compound; space group; theory; result
BiMgF7; Imma; DFT (r2SCAN); calculated smallest direct gap 2.84 eV
RbAg3Se2; P-3m1, No. 164; DFT (r2SCAN); formation energy -0.50 eV atom⁻¹
perovskite calcium ferrate(IV); Pnma, No. 62; DFT (r2SCAN); V/N 10.5 Å^3/atom
K2NaPuF8; I4/mmm, No. 139; DFT (r2SCAN); "crystallographic density D_x 4.44 g cm⁻³; formation energy ΔE_cp relative to the most competing phases 16 meV atom⁻¹; E_coh per atom 4.39 eV atom⁻¹"
Ca2MnOsO6; P21/c, No. 14; DFT (r2SCAN); "crystallographic density D_x 6.26 g cm⁻³; formation energy ΔE_cp relative to the most competing phases 4 meV atom⁻¹; E_coh per atom 5.59 eV atom⁻¹; density of states at the Fermi energy 0.13 per eV per atom"
GdSc4N5; C2/m; DFT (r2SCAN); formation energy -2.04 eV atom⁻¹
CrTeO3; Pnma, No. 62; r²SCAN+U; "crystallographic density D_x 5.74 g cm⁻³; formation energy ΔE_cp relative to the most competing phases 262 meV atom⁻¹"
Ca2AlSbO6; R3, No. 146; DFT (r2SCAN); "crystallographic density D_x 4.43 g cm⁻³; formation energy ΔE_cp relative to the most competing phases 42 meV atom⁻¹; E_coh per atom 5.49 eV atom⁻¹"
TaWGeC; P63mc; DFT (r2SCAN); net magnetic moment μ 0.00 μB/atom
NbMoO4; C2/m, No. 12; r²SCAN+D4; "highest magnetic moment on any atom 0.83 μB; volume magnetization μ_0M 0.00 T; ferromagnetic stabilization energy relative to the lowest competing magnetic order -72 meV per magnetic atom"
Ti3Pt4As4; P-43m, No. 215; DFT (r2SCAN); net magnetic moment μ 0.00 μB/atom
LaIrPH; P4/nmm, No. 129; DFT (r2SCAN); formation energy -1.05 eV atom⁻¹
La2Hg3Cd; P6/mmm; DFT (r2SCAN); V/N 26.7 Å^3/atom
Cs2ThCl6; P-3m1, No. 164; DFT-PBE; net magnetic moment μ 0.00 μB/atom
LaTiOsO6; Cmm2; DFT (r2SCAN); "crystallographic density D_x 6.74 g cm⁻³; formation energy ΔE_cp relative to the most competing phases 19 meV atom⁻¹; E_coh per atom 6.38 eV atom⁻¹"
Ti3ReCu; I4mm, No. 107; DFT (r2SCAN); "highest magnetic moment on any atom 0.07 μB; volume magnetization μ_0M 0.03 T; abs((N_↑ − N_↓)/(N_↑ + N_↓)) at E_F 13 %"